crystal  symmetry  system  theory  remark  result
LaFe2Ge2  I4/mmm  -  PET-OMat-S (machine-learned potential)  -  volume 17.5 Å³ per atom
Sr2HfRuO6  P4/mcc  -  GGA-PBE  -  volume 13.2 Å³ per atom
Sb2OS2  -  2D form, uniaxial strain of +4.8% in the sheet plane, transverse to the shortest primitive vector, no Poisson relaxation  PBEsol+D3  -  energy relative to the unstrained cell 7.871 meV/atom; uniaxial stress, positive in tension 1.163 N/m
RuCo  R-3m  shear strain of +5.4% between the [11-20] and [1-100] directions  RPBE  not the ground state  net magnetic moment 0.66 μB per atom